We ran r²SCAN+D3(BJ) on Sc6ZnAl5 [#65] and found that its heat of formation is -0.50 eV atom⁻¹. We ran HSE on a Cs2NaTiCl6(110) slab [#225] (7.3 Å slab) and found that its CBM depth below vacuum is 3.09 eV. When a neutral missing chlorine atom in Tl3SCl [#12] (30-atom supercell, elemental reference states) is calculated with r²SCAN+rVV10, the energy of formation is 3.09 eV. We ran r²SCAN on the (100) surface of LaFeSn3 [I4mm] (9.3 Å film) (remark: doubtful: it includes the strain energy of another functional's geometry) and found that its γ_surf is 0.56 J/m^2. When a gallium atom occupying a magnesium lattice site in MgLa2SiO6 [#148] (1-in-7 replacement) is calculated with GGA-PBEsol, the ΔE_sub is 4.54 eV. When a BeHg3Te4(100) slab [#121] (6.3 Å slab) is calculated with HSE, the γ_surf is 0.39 J/m^2. We ran GGA-PBEsol on a Ti5Co3Al2(110) slab [#123] (4.0 Å slab) and found that its average nearest-neighbor distance ⟨dNN⟩ is 2.459 angstrom, its film thickness (nucleus to nucleus) is 2.209 angstrom and its min. internuclear distance is 2.319 angstrom. We ran r²SCAN on an InAl2PSb2(11-20) slab [#156] (4.3 Å slab) and found that its computed energy gap is 1.93 eV.